Calculated properties

hexagonal ordered Ga$_{0.5}$Al$_{0.5}$Se (P$\bar{6}$m2, hexagonal), biaxial ε$_∥$ = -3%, (0001) plane by HSE06+BSE => median energy of the optical transitions 5.191 eV
hexagonal CdSSeZn (P6$_3$mc, hexagonal) by HSE06+BSE => median energy of the optical transitions 5.218 eV